Formula & Symmetry & System & measured & Method & Remark & Result \\
\hline
YAg3P & P4mm & - & - & rSCAN & - & E$_{f}$ -0.42 eV per atom \\
BeRbAs & P$\bar{6}$m2 & - & - & HLE16 & - & one-third of the trace of the high-frequency dielectric tensor 5.544; polarization-averaged long-wavelength refractive index 2.354 \\
stannite silver zinc tin sulfide & - & biaxially strained by +0.5% in the (001) plane & - & DFT-HSE06 & - & calculated smallest direct gap 1.382 eV; strain-induced change in total energy 0.226 meV/atom; mean in-plane stress σ$_{∥}$ (positive = tensile) 0.310 GPa \\
ordered KSn$_{0.5}$Ge$_{0.5}$Br$_{3}$ & R3 & - & - & MACE-MPA-0+D3(BJ) (machine-learned potential) & - & volume 34.2 Å³ per atom \\
Zn$_{5}$Ga & P$\bar{6}$m2 & - & - & DFT-r2SCAN & - & density of states N(E) averaged over approximately E$_{F}$ ± 0.2 eV 0.202 states/eV per atom; direction-averaged ω$_{p}$ 8.315 eV; unscreened plasma energy in the basal plane 7.904 eV; unscreened plasma frequency along c 9.082 eV; ρ$_{0λ}$ averaged over transport directions 10.36 10⁻¹⁶ Ω m²; in-plane ρ$_{0}$ × λ (⊥ c) 10.68 10⁻¹⁶ Ω m² \\
silicon diselenide & I$\bar{4}$2d & biaxially strained by +2.4% in the (001) plane & unstrained SiSe2 (Ibam): density 3.65 g/cm³ & DFT-r2SCAN & - & lattice parameter a 6.028 Å; lattice constant c 8.921 Å; mass per unit volume 3.812 g/cm³; mean nearest-neighbour (NN) spacing 2.291 Å; smallest first-neighbour distance of selenium 2.291 Å; maximum distance from Se to its first-shell neighbors 2.291 Å \\
NaTl2AlF6 & Fm-3m & - & - & WC & - & volume 14.3 Å³ per atom \\
Sn$_{2}$AsSe & R$\bar{3}$m & lattice fixed to that of Sn$_{2}$AsTe & - & DFT-r2SCAN & - & lowest zone-center optical phonon frequency (negative if imaginary) -78.30 cm⁻¹ \\
HgBeS$_{2}$ & Pmc2$_{1}$ & - & - & DFT-r2SCAN & - & one-third of the trace of the high-frequency dielectric tensor 6.630; polarization-averaged long-wavelength refractive index 2.575 \\
2H-CuYO$_{2}$ & P6$_{3}$/mmc & biaxially strained by -1.6% in the (10$\bar{1}$0) plane & - & DFT-PBEsol & - & volume 14.8 Å³ per atom \\
AlLu$_{2}$CaO & P4/mmm & - & - & DFT-PBEsol & - & density of states N(E) averaged over approximately E$_{F}$ ± 0.2 eV 0.429 states/eV per atom; Voigt–Reuss–Hill shear modulus 58.76 GPa; VRH Young's modulus 142.4 GPa; C11 169.0 GPa; C12 59.95 GPa; C13 34.76 GPa \\
YAsO3 & R3m & - & - & DFT-PBEsol & without LO-TO splitting & maximum zone-center phonon frequency (no LO-TO splitting) 731 cm⁻¹ \\
RbBrF$_{2}$ & P6$_{3}$/mmc & - & - & r²SCAN+D3(BJ) & - & volume 26.5 Å³ per atom \\
MgSrBa$_{2}$S$_{4}$ & Cmmm & - & - & PET-OMat-S (machine-learned potential) & without LO-TO splitting & maximum zone-center phonon frequency (no LO-TO splitting) 268 cm⁻¹ \\
Si$_{2}$CSn & Fmm2 & biaxially strained by +3% in the (010) plane & - & PET-OMAD-S (machine-learned potential) & - & strain-induced change in total energy 20.82 meV/atom; mean in-plane stress σ$_{∥}$ (positive = tensile) 5.698 GPa \\
ZrZn$_{2}$N$_{2}$ & P$\bar{3}$m1 & lattice fixed to that of Mg$_{2}$ZrN$_{2}$ & - & DFT-r2SCAN & - & density of states N(E) averaged over approximately E$_{F}$ ± 0.2 eV 0.094 states/eV per atom \\